First-principles data

When La₅In₃ (No. 193) is calculated with DFT (r2SCAN), the D(E) averaged from about 0.4 eV below to about 0.4 eV above EF is 1.254 states/eV per atom.
When Al₃PAsSb (No. 156) is calculated with DFT (LDA), the effective mass of electrons is 0.33 m0.
We ran DFT (LDA) on mercury (No. 191) (+1.6% [0001] uniaxial strain, lateral dimensions fixed) and found that its mean carrier speed at the Fermi energy is 9.685 10⁵ m/s.
When Sc3GaN4 (Cmmm) is calculated with DFT (LDA) (remark: without LO-TO splitting), the highest phonon wavenumber at q = 0 (without LO–TO splitting) is 680 cm-1.
We ran SCAN on HfNbN2 (P4/mmm) and found that its D(E) averaged from about 0.2 eV below to about 0.2 eV above EF is 0.409 states/eV per atom and its mean carrier speed at the Fermi energy is 8.920 10⁵ m/s.
When ordered BaZr₀.₅Hf₀.₅O₃ (No. 123) is calculated with DFT (PBEsol), the E_f is -3.44 eV per atom.
When ilmenite-type MnNiO₃ is calculated with DFT (PBEsol), the atomic volume is 9.1 Å³/atom.
When Fe₂Pt₂PdNi₃ (No. 25) (-4.5% [001] uniaxial strain, lateral dimensions fixed) is calculated with EAM (force field), the energy relative to the unstrained structure is 18.43 meV per atom and the σ (uniaxial, tension positive) is -10.91 GPa.
In experiments on unstrained CdS (wurtzite, P63mc), the band gap is 2.42 eV (at Γ). We ran DFT (PBE) on cadmium sulfide (No. 186) (lattice parameters set to CdSe values) and found that its calculated minimum direct energy gap is 0.757 eV.
We ran GFN1-xTB (tight binding) on ordered Zr₀.₂₅Ti₀.₇₅O₂ (No. 12) (biaxial ε∥ = -1%, (001) plane) and found that its energy relative to the unstrained structure is 1.447 meV per atom and its average in-plane stress (tensile positive) is -2.362 GPa.
As measured, Fe (Im-3m) has a Debye temperature of 453 K (calorimetric, heat capacity Debye fit). When bcc iron (No. 229) is calculated with DFT (PBEsol), the elastic Debye temperature θD is 521.8 K.
When W₂Cu₃Co₃ (No. 38) is calculated with PET-OMat-S (machine-learned potential), the lowest ω_opt(Γ) (< 0 if imaginary) is 71.18 cm-1.
We ran MACE-MPA-0 (machine-learned potential) on Al₆NP₃Sb₂ (No. 156) and found that its E_f is -0.36 eV per atom.
When ordered LiTa₀.₅Nb₀.₅O₃ (No. 38) (biaxial ε∥ = +3%, (100) plane) is calculated with DFT (PBEsol) (remark: doubtful), the effective mass of electrons is 2.81 m0.
We ran DFT (PBE) on AlB2-type zirconium diboride (+3.6% [112̄0] uniaxial strain, lateral dimensions fixed) and found that its lowest ω_opt(Γ) (< 0 if imaginary) is 416.4 cm-1.
We ran PET-MAD-S 1.6 (machine-learned potential) on ordered NbW₀.₅Mo₀.₅ (No. 35) (under uniaxial strain of +0.8% in the [100] direction) and found that its atomic volume is 17.0 Å³/atom.